DFT results

Calculations on LiHfZr2 (space group Pmm2, orthorhombic) (-1.5% uniaxial deformation along [001]) with DFT-PBEsol yield a longest distance from Li to its first shell of neighbours of 3.176 Å and a mean transverse strain of 0.489 %. Calculations on KLi4NbO5 (space group P-1) (+1.5% biaxial strain in the (001) plane) with DFT-PBEsol yield a longest distance from Li to its first shell of neighbours of 2.172 Å and a strain normal to the (001) plane of -0.869 %. Calculations on Li7Mn4CoO12 (space group C2) (-1% biaxial strain in the (001) plane) with DFT-PBEsol (remark: not the ground state) yield a longest distance from Li to its first shell of neighbours of 2.153 Å and a strain normal to the (001) plane of 0.463 %. With DFT-PBEsol, we obtain for Li4Cl3Br (space group C2/m) (+1.2% biaxial strain in the (010) plane) a longest distance from Li to its first shell of neighbours of 2.668 Å and a strain normal to the (010) plane of -0.636 %. Calculations on Cs2LiVO4 (space group Cmc21, orthorhombic) (-2% isotropic strain within the (001) plane) with DFT-PBEsol yield a longest distance from Li to its first shell of neighbours of 2.037 Å and a strain normal to the (001) plane of 1.180 %. With DFT (LDA), we obtain for Li2N2S3O3 (space group C2, monoclinic) (+2% uniaxial deformation along [100]) (remark: doubtful) a longest distance from Li to its first shell of neighbours of 2.252 Å. Calculations on LiGaO2 (space group Pna21) (-0.5% biaxial strain in the (010) plane) with DFT-PBE yield a longest distance from Li to its first shell of neighbours of 2.004 Å and a strain normal to the (010) plane of 0.425 %. Calculations on Na3Li3CdBr8 (space group C2/m, monoclinic) (+1.5% isotropic strain within the (100) plane) with DFT-PBEsol yield a longest distance from Li to its first shell of neighbours of 2.894 Å and a strain normal to the (100) plane of -1.012 %. Calculations on Li4AlTaO6 (space group Amm2) (+1.5% biaxial strain in the (100) plane) with DFT-PBEsol yield a longest distance from Li to its first shell of neighbours of 2.153 Å and a strain normal to the (100) plane of -0.777 %. With DFT-PBEsol, we obtain for LiSr2Ge3 (space group Pnnm) (-1% uniaxial strain along [010]) a longest distance from Li to its first shell of neighbours of 2.896 Å and a mean transverse strain of 0.180 %. Calculations on LiCuO2 (space group C2/m, monoclinic) (at 5 GPa) with DFT-PBEsol yield a longest distance from Li to its first shell of neighbours of 2.076 Å and a change in volume of -5.713 %.